DFT results

Within HSE06, Al2 As6 Ga5 Sb1 in R3m is found to have a computed widest gap near the Fermi level of 0.649 eV and a computed gap between filled and empty levels of 0.649 eV.
The (11-20) surface of Ti6GaC in R-3 (3.9 Å film) was studied in r2SCAN, where its mean distance to the nearest neighbour equals 2.120 Å, its distance between the film's outermost nuclei equals 2.896 Å and its shortest distance between two atoms equals 1.991 Å.
Within r2SCAN+rVV10, the (001) surface of TiNi4P2 in P42/mnm (5.3 Å film) is found to have a surface energy of 2.40 J/m².
Within HSE06, a neutral O vacancy in At1 Na1 O6 Ra2 in Fm$\bar{3}$m (supercell of 30 atoms) (remark: doubtful) is found to have a computed widest gap near the Fermi level of 1.223 eV.
Within PBEsol, AuPd2InSn2 in P-3m1 is found to have a density of states within about 0.2 eV of the Fermi level of 0.371 states/eV per atom.
A neutral Ga vacancy (site 2 of 2) in Cu11 Ga3 in Pm (28-atom supercell, Ga-rich conditions) was studied in PBEsol, where its formation energy equals 1.91 eV.
The (311) facet of L12 Pt$_{3}$Sn (6.0 Å thick film) was studied in vdW-DF2, where its density of states within about 0.2 eV of the Fermi level equals 0.684 states/eV per atom.
A two-dimensional crystal of Pt3 S5 Se5 Ti2 in Cm (2-layer) was studied in HISS (remark: doubtful: the cells may differ in a second way, such as a distortion that only some of them made, so their differences needn't come from the stated change), where its computed band gap equals 1.12 eV.